Computed values

According to r2SCAN+rVV10, an N atom (bonded to 2 C and W, and to Al of the surface) of intact adsorbed W(NtBu)2(NMe2)2 on OH-terminated amorphous Al2O3 (7.2 OH nm⁻²) (coverage 0.45 per nm²) (remark: one small patch, and a learned potential made the glass; the surface is metastable, as it has a lower form; at best metastable, as a reacted form is lower) has a minimum N–C bond length of 1.47 angstrom, a longest N–C bond length of 1.48 angstrom, a N–W bond length of 2.22 angstrom, a distance from adsorbate N to the bonded surface Al atom of 1.98 angstrom and a vertical offset Δz from the highest non-H atom of the pre-adsorption surface of 0.1 angstrom.